Simulation summary

Q: What does GGA-PBEsol give for a neutral Ru vacancy (next to 6 Ru, 1 Sb and 7 Ti) in Ti5Ru6Sb in Immm (24-atom cell, from the pure elements)?
A: The formation energy is 1.99 eV.

Task: estimate the r²SCAN result for a neutral Al-on-In antisite in InAlB2N4 in Pm (32-atom cell, from the pure elements).
Answer: formation energy -4.04 eV

Q: What does HSE give for the Pd(Nb)⁰ defect in Nb2Pd9Zn in P4/mmm (24-atom supercell, referenced to the pure elements) (remark: doubtful: it includes the strain energy of another functional's geometry)?
A: The formation energy is 1.65 eV.

Task: estimate the HSE result for the V(Cr)⁰ defect (14-fold site) in Cr8Ru in I4/mmm (Ru-rich limit, 27-atom supercell) (remark: doubtful: it includes the strain energy of another functional's geometry).
Answer: formation energy 2.72 eV

Task: estimate the GGA-PBEsol result for the V(Ga)⁰ defect in Zr4GaAl in P4/mcc (24-atom supercell, referenced to the pure elements).
Answer: formation energy 2.67 eV

Task: estimate the PET-OMat-S (machine-learned potential) result for the V(S)⁰ defect (next to 1 Nb and 2 Sn) in SnHfNb2S8 in P2/m (24-atom supercell, referenced to the pure elements) (remark: doubtful: it includes the strain energy of another functional's geometry).
Answer: formation energy 0.81 eV

Q: What does HSE give for the V(O)⁰ defect (site 1 of 2) in Ba6NO3F2 in C2/m (36-atom supercell, referenced to the pure elements) (remark: doubtful: it includes the strain energy of another functional's geometry)?
A: The formation energy is 5.98 eV.

Q: What does MACE-MPA-0 (machine-learned potential) give for the V(Hf)⁰ defect in Hf2Fe7 in C2/m (Hf-rich limit, 36-atom supercell)?
A: The formation energy is 4.12 eV.

Q: What does r²SCAN+D3(BJ)-ATM give for the Ga(i)⁰ defect in GaBAs2 in I-42d (64-atom supercell, referenced to the pure elements) (remark: doubtful)?
A: The formation energy is 4.99 eV.

Q: What does SevenNet-0 (machine-learned potential) give for the V(Zn)⁰ defect (4-fold site) in MgZn3Si2O8 in Imm2 (28-atom supercell, referenced to the pure elements)?
A: The formation energy is 4.32 eV.

Task: estimate the r²SCAN result for the Ca(Ba)⁰ defect in Ba2Sr2Ca3 in R-3m (28-atom supercell, referenced to the pure elements).
Answer: formation energy 0.08 eV

Task: estimate the r²SCAN result for the V(Pt)⁰ defect (next to 7 Ag and 5 Pt) in Pt7Ag5 in P2/m (Pt-rich limit, 24-atom supercell).
Answer: formation energy 0.86 eV

Q: What does HSE06+D3(BJ) give for the Se(Te)⁰ defect in TiPtSe3Te in P3m1 (24-atom supercell, referenced to the pure elements) (remark: doubtful: it includes the strain energy of another functional's geometry)?
A: The formation energy is -0.11 eV.

Q: What does r²SCAN give for the Co(Zn)⁰ defect in Y2CoZn in P4/mmm (32-atom supercell, referenced to the pure elements)?
A: The formation energy is 0.75 eV.

Q: What does MACE-MPA-0 (machine-learned potential) give for a neutral N interstitial in MnFe8Pt2Pd in Pm (24-atom cell, from the pure elements) (remark: not the ground state)?
A: The formation energy is -0.81 eV.

Task: estimate the r²SCAN result for the V(Al)⁰ defect (site 3 of 3) in a sheet of GaAl3N3Sb (32-atom supercell, referenced to the pure elements).
Answer: formation energy 7.69 eV

Q: What does r²SCAN give for the V(Fe)⁰ defect (site 1 of 3) in LaY2Fe9 in R-3m (36-atom supercell, referenced to the pure elements) (remark: doubtful: it includes the strain energy of another functional's geometry)?
A: The formation energy is 2.03 eV.

Task: estimate the MACE-MPA-0 (machine-learned potential) result for the V(Cu)⁰ defect (site 3 of 3) in Pd4NiCu3 in P4/mmm (32-atom supercell, referenced to the pure elements).
Answer: formation energy 1.18 eV

Q: What does r²SCAN give for the Ge(Al)⁰ defect (site 3 of 3) in Al5Ge in Cmmm (Al-rich limit, 36-atom supercell)?
A: The formation energy is -0.07 eV.

Q: What does HSE give for the V(Ge)⁰ defect (site 2 of 7) in SnGe7Si4 in Pm (24-atom supercell, referenced to the pure elements) (remark: doubtful: it includes the strain energy of another functional's geometry)?
A: The formation energy is 2.79 eV.

Q: What does r²SCAN give for the V(S)⁰ defect (site 5 of 5) in Mg2Cd3S5 in R3m (30-atom supercell, referenced to the pure elements)?
A: The formation energy is 4.10 eV.

Q: What does HSE give for the V(Te)⁰ defect (site 1 of 3) in a sheet of WMoSeTe3 (36-atom supercell, referenced to the pure elements) (remark: doubtful: it includes the strain energy of another functional's geometry)?
A: The formation energy is 2.80 eV.

Task: estimate the GGA-PBEsol result for the V(Ti)⁰ defect (site 2 of 3) in Ti5TaC5 in P-1 (33-atom supercell, referenced to the pure elements).
Answer: formation energy 7.18 eV

Q: What does r²SCAN give for a neutral Si vacancy (next to 2 Si and 8 W) in W9NiSi6 in C2 (32-atom cell, from the pure elements)?
A: The formation energy is 1.62 eV.